Mo2SSe2Te [Pmn21], neutral V_{Mo} (next to 3 S and 3 Se), simulation box of 24 atoms; rVV10; computed gap between filled and empty levels: 0.000 eV
In2PAs [Pmm2], neutral V_{In} (site 3 of 5), simulation box of 32 atoms; r2SCAN0 (remark: doubtful: the moment doesn't fit the electron count, so bands are partly filled on this k-mesh); computed gap between filled and empty levels: 0.000 eV; net spin moment of the cell: 1.5 μB; largest spin moment on one atom: 0.368 μB
SnGeSeTe [Pm], neutral Ge vacancy, 32-atom cell; HSE06; computed gap between filled and empty levels: 0.000 eV
vanadium indium fluoride VInF3 [Pm-3m], Ti_{V}, 1 of 6 replaced; PBEsol (remark: doubtful: the moment doesn't fit the electron count, so bands are partly filled on this k-mesh); computed gap between filled and empty levels: 0.000 eV
zinc aluminate spinel, Ru_{Zn}, 1 of 4 replaced; r2SCAN+rVV10; computed gap between filled and empty levels: 0.574 eV
In4N2PAs [P-42m]; HSE06; computed gap between filled and empty levels: 0.055 eV
In2Al2P3As [P3m1], Si_{Al} (next to 1 As and 3 P), 1 of 8 replaced; HSE06; computed gap between filled and empty levels: 0.000 eV
ZnTe2V2O10 [P-1], neutral Vac_{O} (site 1 of 5), simulation box of 30 atoms; HSEsol; computed gap between filled and empty levels: 2.019 eV; net spin moment of the cell: 2 μB
sodium lanthanum iron oxide NaLa2FeO6 [R-3], Zr_{La}, 1 of 6 replaced; HSE06; computed gap between filled and empty levels: 1.189 eV; net spin moment of the cell: 8 μB; largest spin moment on one atom: 2.767 μB
2H delafossite YCuO2, Er_{Y}, 1 of 8 replaced; HSEsol; computed gap between filled and empty levels: 4.023 eV; net spin moment of the cell: 3 μB; largest spin moment on one atom: 2.950 μB
In7GaP4As4 [Pmm2], neutral P interstitial, 32-atom cell; MVS; computed gap between filled and empty levels: 0.342 eV
Ga7P3As2Sb2 [Cm], neutral V_{P} (site 2 of 3), simulation box of 42 atoms; r²SCAN (remark: doubtful: the moment doesn't fit the electron count, so bands are partly filled on this k-mesh); computed gap between filled and empty levels: 0.000 eV
AlGaN2 [P3m1], neutral Al vacancy (site 1 of 2), 32-atom cell; HSE06+D3(BJ); computed gap between filled and empty levels: 1.329 eV; net spin moment of the cell: 3 μB; largest spin moment on one atom: 0.553 μB
gallium aluminum nitride Ga2Al5N7 [R3m], C_{N} (site 1 of 7), 4.76% C substitution; PBEsol; computed gap between filled and empty levels: 0.000 eV
Cd2Zn5S5Te2 [R3m]; PBEsol; computed gap between filled and empty levels: 0.075 eV
Ag2Te2Se [P-1]; HSE06; computed gap between filled and empty levels: 0.000 eV